DFT results

crystal & symmetry & system & theory & remark & mean electron effective mass [m_e] \\
\hline
Au3NbSe3Te & R3m & - & vdW-DF & - & 0.24 \\
Sn4HfS4Se6 & P3m1 & - & rev-vdW-DF2 & - & 0.41 \\
Bi1 Cl1 Mg4 Se2 & I4/mmm, #139 & - & DFT-r2SCAN & - & 0.31 \\
Ag1 Al1 Se4 Ti1 & I-4, #82 & - & DFT-PBEsol & - & 0.90 \\
kesterite Cu2ZnSiS4 & I-4 & on the lattice of Cu2ZnGeS4 & HSE12s & - & 0.24 \\
F6 In2 Sn1 & C2/m, #12 & - & DFT-r2SCAN & - & 0.53 \\
C4H21NO6 & P21/m, #11 & under 2 GPa & TASK & - & 0.90 \\
PbSnHgSe3 & P21/m & - & DFT-PBEsol & - & 0.22 \\
Ba1 Bi1 Br1 Ca1 & R-3m, #166 & ε_[1-100] = -4.5%, uniaxial & DFT-r2SCAN & doubtful & 0.69 \\
Mo1 O6 Pb2 Zn1 & I4/m, #87 & - & WC & - & 1.23 \\
HgN3 (mercurous azide) & P21/c, #14 & under 2 GPa & optB88-vdW & - & 1.45 \\
TiSSe4O12 & P-1 & - & DFT-PBEsol & - & 0.99 \\